Calculated properties

Calculations on an As dopant on a Bi site in Bi2Fe4O9 (#55) (1 out of 4) with r2SCAN (remark: not the ground state) yield a unit-cell parameter a of 8.019 angstrom, a unit cell dimension b of 8.389 angstrom, a unit-cell parameter c of 6.020 angstrom, a mean distance between the dopant and its 4 nearest neighbours of 2.009 angstrom and a ΔV/V (per-atom volumes) of -1.609 %. Calculations on a Mg dopant on a Tl site in thallium chloride (#225) (1 out of 16) with r2SCAN yield a unit-cell parameter a of 6.377 angstrom, a mean distance between the dopant and its 6 nearest neighbours of 2.554 angstrom and a ΔV/V (per-atom volumes) of -2.455 %. Calculations on AuCu (Pm-3m) with r2SCAN yield a unit-cell parameter a of 3.073 angstrom. Calculations on an Al dopant on a Sn site (next to 2 Si and 2 Sn) in ordered Sn0.25Ge0.1875Si0.5625 (#6) (1 out of 8) with r2SCAN yield a unit-cell parameter a of 7.076 angstrom, a unit cell dimension b of 4.018 angstrom, a unit-cell parameter c of 13.49 angstrom, a mean distance between the dopant and its 4 nearest neighbours of 2.523 angstrom and a ΔV/V (per-atom volumes) of -1.200 %. Calculations on a Sc dopant on an Y site in YPtCuGa2 (#129) (1 out of 6) with r2SCAN yield a unit-cell parameter a of 4.104 angstrom, a unit-cell parameter c of 10.44 angstrom, a mean distance between the dopant and its 16 nearest neighbours of 3.222 angstrom and a ΔV/V (per-atom volumes) of -0.972 %. Calculations on W3MoS2Se6 (P-6m2) with r2SCAN+rVV10 yield a unit-cell parameter a of 3.267 angstrom and a unit-cell parameter c of 25.97 angstrom. With r2SCAN, we obtain for an As dopant on a N site (site 3 of 3) in Ga4N3P (#6) (1 out of 12) a unit-cell parameter a of 5.555 angstrom, a unit cell dimension b of 3.393 angstrom, a unit-cell parameter c of 5.921 angstrom, a mean distance between the dopant and its 4 nearest neighbours of 2.350 angstrom and a ΔV/V (per-atom volumes) of 4.195 %. With r2SCAN, we obtain for Mg4Zn3O7 (#44) a unit-cell parameter a of 2.996 angstrom, a unit cell dimension b of 4.230 angstrom and a unit-cell parameter c of 20.95 angstrom. With r2SCAN, we obtain for a Mo dopant on a Cr site (13-fold site) in Cr5Rh (#123) (1 out of 20) (remark: doubtful) a unit-cell parameter a of 2.979 angstrom, a unit-cell parameter c of 9.057 angstrom, a mean distance between the dopant and its 13 nearest neighbours of 2.755 angstrom and a ΔV/V (per-atom volumes) of 1.329 %. With PBEsol, we obtain for Mn substituting for Co (site 3 of 4) in CoFe (P4mm) (1 in 16) a unit-cell parameter a of 2.796 angstrom, a unit-cell parameter c of 11.25 angstrom, a mean distance between the dopant and its 8 nearest neighbours of 2.431 angstrom and a ΔV/V (per-atom volumes) of 0.135 %. With r2SCAN, we obtain for F substituting for N (next to 3 Hf, 2 Ti and 1 Zr) in Hf5ZrTi2N4 (P1) (1 in 12) (remark: doubtful: the cell may not be fully relaxed) a unit-cell parameter a of 5.283 angstrom, a unit cell dimension b of 6.147 angstrom and a unit-cell parameter c of 6.148 angstrom. With r2SCAN, we obtain for a Nb dopant on a W site in TaWMo3 (#107) (1 out of 5) a unit-cell parameter a of 3.181 angstrom, a unit-cell parameter c of 15.98 angstrom, a mean distance between the dopant and its 8 nearest neighbours of 2.762 angstrom and a ΔV/V (per-atom volumes) of 0.444 %. With r2SCAN, we obtain for Ni7Ge2Si (#139) a unit-cell parameter a of 3.625 angstrom, a unit-cell parameter c of 18.33 angstrom, a mass per unit volume of 8.056 g/cm3, an average nearest-neighbor distance of 2.361 angstrom and a minimum distance between any two atoms of 2.342 angstrom. With HSE06+D3, we obtain for a Se dopant on a Cl site (site 3 of 3) in ordered ZnCl1.5Br0.5 (#25) (1 out of 12) a unit-cell parameter a of 3.719 angstrom, a unit cell dimension b of 3.808 angstrom, a unit-cell parameter c of 11.27 angstrom, a mean distance between the dopant and its 2 nearest neighbours of 2.414 angstrom and a ΔV/V (per-atom volumes) of 1.187 %. Calculations on a N dopant on a P site in a sheet of CrPO5 (1 out of 4) with r2SCAN yield a unit-cell parameter a of 5.686 angstrom, a thickness between the outermost atoms of 5.763 angstrom, a mean distance between the dopant and its 4 nearest neighbours of 1.381 angstrom and an areal strain based on area per atom of -3.576 %. With r2SCAN, we obtain for a Na dopant on a Ca site (site 3 of 3) in Ca5ZnO6 (#12) (1 out of 20) a unit-cell parameter a of 5.761 angstrom, a unit cell dimension b of 10.05 angstrom, a unit-cell parameter c of 5.731 angstrom, a mean distance between the dopant and its 6 nearest neighbours of 2.419 angstrom and a ΔV/V (per-atom volumes) of -0.017 %.